{"compound": "MgZnO2", "space_group": "R-3m", "method": "DFT (PBE)", "length of lattice vector a [Å]": 3.041, "c-axis length [Å]": 14.81}
{"compound": "IrPd2Ni5Si8", "space_group": "Pm, monoclinic", "system": "lithium replacing nickel (Li_Ni) (site 2 of 5), dopant: Li, 20%", "method": "DFT (PBE)", "length of lattice vector a [Å]": 5.353, "lattice parameter b [Å]": 3.369, "c-axis length [Å]": 11.95, "average bond length at the dopant site (10 nearest neighbors) [Å]": 2.607, "relative change in volume per atom [%]": 1.470}
{"compound": "SnGeO4", "space_group": "P-421m", "method": "DFT (PBEsol)", "length of lattice vector a [Å]": 4.599, "c-axis length [Å]": 6.116}
{"compound": "HfTa4Nb2C7", "space_group": "R3m, rhombohedral", "method": "DFT (PBEsol)", "length of lattice vector a [Å]": 3.158, "c-axis length [Å]": 54.12}